Calculated properties

PBEsol predicts that a (1 1 1)-oriented TaRu3 surface (space group Pm-3m) (8.9 Å thick film) has a workfunction of 4.8 eV. PBEsol gives a (1 1 0)-oriented MnFe2Ni3 surface (space group Pmmm) (8.1 Å thick film) an average nearest-neighbor distance ⟨dNN⟩ of 2.413 Å, a vertical distance between the film's topmost and bottommost nuclei of 6.529 Å and a shortest interatomic contact of 2.364 Å. HSE06@PBE gives a (11-20)-oriented InAl2P2As surface (space group P3m1) (8.0 Å thick film) an electron affinity of 3.9 eV. revTPSS gives In2GaAs2Sb (space group Imm2) a theoretical energy gap of 0.0 eV. PBEsol gives a neutral arsenic vacancy defect (VAs) (next to 3 Ga and 1 In) in InGaPAs (space group P3m1) (32 atoms/cell) (remark: doubtful) a total spin magnetic moment of the cell of 0.003 Bohr magnetons and a maximum local spin moment of 0.000 Bohr magnetons. PET-OMat-S (machine-learned potential) gives GeSi3C3Sn (space group P3m1) a heat of formation of 0.4 eV atom⁻¹. PBEsol gives a neutral N vacancy (site 1 of 8) in GeSi5N8 (space group Pm) (28-atom cell) a total spin magnetic moment of the cell of 1 Bohr magnetons and a maximum local spin moment of 0.064 Bohr magnetons. PBEsol predicts that Ga substituting for Si in Mg2HfSiAs4 (space group I-4) (1 in 4) has a substitutional energy of 0.7 eV. HSE06 gives a (1 0 0)-oriented ordered Hf0.5Ti0.5O2 surface (space group P-421m) (9.5 Å thick film) a theoretical energy gap of 4.6 eV. Measurements on Hf0.5Ti0.5O2 (orthorhombic, Pbcn) find an optical gap of 3.42 eV (film, annealed, indirect allowed transition, XPS Hf:Ti 0.38:0.62, optical absorption). PBEsol gives a cadmium dopant on a lead site (CdPb) in ordered PbSe0.5Te0.5 (space group R-3m) (sublattice concentration 1/14) a cell length a of 4.414 Å, a lattice parameter c of 21.59 Å, a doped-site bond distance d_avg, averaged over the 6 nearest neighbours of 2.978 Å and an atomic volume change ΔΩ/Ω0 of -1.433 %. r2SCAN gives Ca8Bi3SbO2 (space group Amm2) an average distance between Bi and its 9 nearest neighbours of 3.334 Å. PW91 predicts that a copper dopant on a zinc site (CuZn) in Mg2CdZnO4 (space group Pm) (sublattice concentration 1/4) (remark: doubtful) has a theoretical widest gap in the density of states around EF of 0.290 eV. PBEsol predicts that Rb2KTaO8 (space group I-42m) has a D_calc of 4.493 g/cc, an average nearest-neighbor distance ⟨dNN⟩ of 1.857 Å, a cell length a of 7.014 Å, a lattice parameter c of 7.797 Å, an average distance between K and its 4 nearest neighbours of 2.758 Å and an average distance between Rb and its 4 nearest neighbours of 2.768 Å. PBE predicts that a gallium dopant on an indium site (GaIn) in In2GeSiO7 (space group Cm) (sublattice concentration 1/8) has a cell length a of 6.660 Å, a unit cell dimension b of 8.784 Å, a lattice parameter c of 4.876 Å, a doped-site bond distance d_avg, averaged over the 6 nearest neighbours of 2.049 Å and an atomic volume change ΔΩ/Ω0 of -1.951 %. LDA gives tantalum(IV) chloride (TaCl4) (space group C2/m) an electron effective mass m* of 1.98 m_e. PBE+D3(BJ) gives a (11-20)-oriented Si2CGe surface (space group R3m) (6.8 Å thick film) a workfunction of 4.6 eV. PBEsol gives the (1 1 0) surface plane of elemental selenium (Se) (space group Pbam) (18.1 Å thick film) a workfunction of 5.0 eV. In experiments on Se (phase not stated), the work function is 5.9 eV (clean surface in vacuum). LDA predicts that a (1 1 0)-oriented TiAg surface (space group P4/nmm) (6.0 Å thick film) has a surface formation energy of 2.0 J/m2. PET-OMat-S (machine-learned potential) gives HfTiGe2Si2 (space group C2) a heat of formation of -0.4 eV atom⁻¹. rev-vdW-DF2 gives a neutral Ti vacancy (site 2 of 2) in ZrTi3Si8 (space group Amm2) (36-atom cell) a near-Fermi-level density of states (DOS, window half-width ≈ 0.4 eV) of 0.264 states/eV per atom. PBE predicts that the (10-11) surface of Sn4As3 (space group R-3m) (3.5 Å film) (remark: doubtful) has a near-Fermi-level density of states (DOS, window half-width ≈ 0.2 eV) of 0.394 states/eV per atom. PBE gives a (0001)-oriented NaMo3Se3 surface (space group P63/m) (4.5 Å thick film) a surface formation energy of 0.9 J/m2. PBE predicts that a (10-10)-oriented wurtzite carborundum surface (slab thickness 8.0 Å, H-passivated) has a γ (relative to bulk and molecular H2) of -0.047 J/m2. PBEsol predicts that a (0 1 0)-oriented Bi2Sb2STe5 surface (space group Cm) (4.3 Å thick film) has an average nearest-neighbor distance ⟨dNN⟩ of 2.706 Å, a vertical distance between the film's topmost and bottommost nuclei of 3.968 Å and a shortest interatomic contact of 2.436 Å.